Computed values

[DFT (LDA)] PdRuYSi2 [I-4m2], neutral antisite yttrium on the ruthenium sublattice, supercell size: 25 atoms, reference: pure elements (remark: doubtful: it includes the strain energy of another functional's geometry): E_form = 0.88 eV